Calculated properties

DFT-LDA run on AlIn₂NP₂ (Pm) (remark: doubtful: it includes the strain energy of another functional's geometry) finished: energy relative to the composition-weighted average of In₃NP₂ and Al₃NP₂ in their Pm forms = 23.41 meV per atom